clean (110) facet of W, bis(acetylacetonato)dioxomolybdenum adsorbed on a full inhibitor layer of butanethiol (bound by BuSH → C4H9S* + ½ H2; 6.1 per nm²), lateral cell area: 1.48 nm²
functional: transition-state theory on rev-vdW-DF2//r2SCAN+rVV10
remark: not checked against measurements; with estimated vibrations
log10 of the rate coefficient for molecular desorption in s⁻¹ at 150 °C: 12.7

clean TiN (100) facet, Mo(CO)6 adsorbed on a full inhibitor layer of butyltrihydroxysilane (bound by Si(nBu)(OH)3 → SiC4H11O3* + ½ H2; 5.6 per nm²), lateral cell area: 1.78 nm²
functional: optB88-vdW//r2SCAN+rVV10
remark: not checked against measurements
energy of molecular adsorption, with negative values meaning bound: -0.43 eV

a-HfO2 (6.7 OH/nm²), full inhibitor layer of FC6H4NH2 (bound by FC6H4NH2 + OH* → C6H5NF* + H2O), 1.19 nm² surface unit cell, packing density 3.3 molecules/nm²
functional: ωB97M-V//r2SCAN+rVV10
remark: r2SCAN+rVV10 missed its lab check on layers' densities and losses; one patch of a glass that a learned potential made
average reaction energy per molecule: 0.07 eV

Ru(0001) + (2×2)-O_hcp at θ = 1/4, reaction HfCp(NMe2)3 → C11H22HfN3* + H* (by C-H scission, on the surface's metal atoms; HfCp(NMe2)3 = (cyclopentadienyl)tris(dimethylamido)hafnium), 1.01 nm² slab cell, gas phase at 10 Pa
functional: transition-state theory on rev-vdW-DF2//r2SCAN+rVV10
remark: this method missed its lab check on sticking probabilities; assumes that the H is carried off; crowded by its periodic images; the adsorbed molecule has a nearly broken bond; with estimated vibrations
log10(r_net / s⁻¹) per site at 150 °C, competing reactions neglected: 4.1
log10(r_net / s⁻¹) per site at 250 °C, competing reactions neglected: 4.1
log10(r_net / s⁻¹) per site at 350 °C, competing reactions neglected: 4.0
log10(r_net / s⁻¹) per site at 450 °C, competing reactions neglected: 4.0

methylated amorphous SiO2 (a model of SiOCH), with 2.8 Si-CH3 and 1.4 OH per nm², reaction O-H* + Ir(MeCp)(chd) → O-Ir(MeCp)(chd·H)* (Ir(MeCp)(chd) = (1,3-cyclohexadiene)(methylcyclopentadienyl)iridium) at a full inhibitor layer of (dimethylamino)trimethylsilane (bound by SiMe3(NMe2) + H* → SiC3H9* + C2H7N; 0.7 per nm²), 1.45 nm² cell
functional: r2SCAN+rVV10
remark: one patch of a glass that a learned potential made; the slab may have a lower form
r‡(H–C) for the reacting atoms: 1.15 Å
r‡(Ir–O) for the reacting atoms: 2.74 Å
r‡(O–H) for the reacting atoms: 1.85 Å
r‡(Ir–C) for the reacting atoms: 2.54 Å